First-principles data

compound	space group	system	functional	result
B3ReU	P63/mmc, no. 194	-	HSE	density of states within about 0.4 eV of the Fermi level 0.359 states/eV per atom
IrNb	-	(101) film, ~9 Å thick, outermost Nb replaced by Ta	GGA-PBEsol	mean distance to the nearest neighbour 2.684 Å; height between the outermost atoms 6.762 Å; distance from a replaced site to the nearest atom of the rest of the film 2.677 Å
Pb5S5TeZn	P1, no. 1	-	MS0	calculated widest gap near the Fermi level 1.051 eV; calculated gap between filled and empty levels 1.051 eV
Hf5Ru6Zr	Cmmm, no. 65	(010) facet, 20.5-Å-thick slab	r²SCAN	density of states within about 0.2 eV of the Fermi level 0.380 states/eV per atom